## the reaction Mo(CH2CHCH2)Cp(CO)2* + O* → Mo(cyclo[CCHCHCHCH])(CH2CHCH2)(CO)2* + OH* on Mo(110)
harmonic transition-state theory on RPBE//rev-vdW-DF2 results
log10 of the forward rate coefficient in s⁻¹ per surface site at 200 °C, for unit coverages of the reactants: -6.8
log10 of the forward rate coefficient in s⁻¹ per surface site at 300 °C, for unit coverages of the reactants: -3.5
log10 of the forward rate coefficient in s⁻¹ per surface site at 400 °C, for unit coverages of the reactants: -1.1
log10(k_rev/s⁻¹) at 300 °C, per site at unit coverages: -0.2

## reaction Ru(dmbd)* → Ru* + dmbd* on Ru(0001), dmbd: 2,3-dimethylbutadiene
harmonic transition-state theory on optB88-vdW//rev-vdW-DF2 results
remark: the same calculation in rev-vdW-DF2 missed its lab check on barriers; DFT didn't follow the whole path
log10 kf(200 °C) in s⁻¹: 3.3
log10 kf(300 °C) in s⁻¹: 4.7
log10 kf(400 °C) in s⁻¹: 5.7
log10(k_rev/s⁻¹) at 300 °C, per site at unit coverages: 6.0

## reaction cyclo[C(CH3)(O)CHCHCHCH]* → (MeCp)* + O* on Rh(111)
harmonic transition-state theory on rev-vdW-DF2 results
remark: this method missed its lab check on barriers
log10 kf(200 °C) in s⁻¹: 8.3
log10 kf(300 °C) in s⁻¹: 9.1
log10 kf(400 °C) in s⁻¹: 9.7
log10(k_rev/s⁻¹) at 300 °C, per site at unit coverages: 0.4